Calculated properties

PBEsol+SOC gives MnIr2Al4(0001) (R-3m) (6.7 Å slab) a work function of 4.1 eV.
HSE06 predicts that a slab model of the (001) surface of MnBiSe2Br (thickness ≈ 13 Å, As substituted for the outermost Bi) has a magnetic moment of 1.0 μB per atom.
SG4 gives La4AuAg2Ga(10-10) (R-3m) (6.1 Å slab) a density of states within about 0.2 eV of the Fermi level of 0.863 states/eV per atom.
r2SCAN predicts that YAgS2(100) (C2) (13.3 Å slab) has a mean distance to the nearest neighbour of 2.562 Å, a distance between the film's outermost nuclei of 12.85 Å and a shortest distance between two atoms of 2.420 Å.